{"compound": "amorphous-phase InGaZnO4", "system": "O atom (of a hydroxyl; neighbours Zn at 2.04 Å (which has 4 O), In at 2.29 Å (6 O), In at 2.45 Å (6 O); H at 0.986 Å; 0.99 Å from the defect) at interstitial H (charge -1; as a hydroxyl; nearest metals Zn at 2.4 Å, Ga at 2.7 Å, In at 2.8 Å, In at 2.9 Å and Zn at 3.3 Å)", "method": "DFT (r2SCAN)", "remark": "not checked against measurements; a learned potential made the glass; metals trap two of the electrons, and in HSE06 such forms are almost never as stable as charge +1; includes a lasting rearrangement of the glass; without the cell's charged background, about 0.2 eV higher per unit of positive charge; with the core hole its sign may differ", "initial-state O 1s binding-energy shift (relative to its element's mean in the defect-free film) [eV]": 0.30, "initial-state O 1s binding-energy shift (relative to the same atom without the defect) [eV]": 0.96}